{"formula": "AlCuRhZr", "sg": "F4̄3m", "xc": "r2SCAN meta-GGA", "formation energy from the elements [eV per atom]": -0.66}
{"formula": "RhNi₄Ta", "sg": "F4̄3m", "xc": "r2SCAN meta-GGA", "formation energy from the elements [eV per atom]": -0.29}
{"formula": "K3Fe2H9", "sg": "P63/mmc", "xc": "r2SCAN meta-GGA", "formation energy from the elements [eV per atom]": -0.14}
{"formula": "GaKRb₂As₂", "sg": "Ibam", "xc": "r2SCAN+rVV10", "formation energy from the elements [eV per atom]": -0.59}
{"formula": "WCeNa₂N₄", "sg": "Pmn2₁", "xc": "r2SCAN meta-GGA", "formation energy from the elements [eV per atom]": -0.89}
{"formula": "Ag₃RuLa₄", "sg": "P4/mmm", "xc": "r2SCAN meta-GGA", "formation energy from the elements [eV per atom]": -0.24}
{"formula": "Pd₅LaCaGe₂", "sg": "P4/mmm", "xc": "r2SCAN meta-GGA", "formation energy from the elements [eV per atom]": -0.78}
{"formula": "Ga₄Cu₂YCa", "sg": "Amm2", "xc": "r2SCAN meta-GGA", "formation energy from the elements [eV per atom]": -0.49}
{"formula": "SnSi2Se6", "sg": "C2/c", "xc": "r2SCAN+rVV10", "formation energy from the elements [eV per atom]": -0.42}
{"formula": "TaAu3Po4", "sg": "P-43m", "xc": "r2SCAN+rVV10", "formation energy from the elements [eV per atom]": 0.01}
{"formula": "U₃Cs₂Se₈", "sg": "C2/m", "xc": "r2SCAN+rVV10", "formation energy from the elements [eV per atom]": -1.43}
{"formula": "NbTi₂Sb", "sg": "P4/mmm", "xc": "r2SCAN meta-GGA", "formation energy from the elements [eV per atom]": -0.40}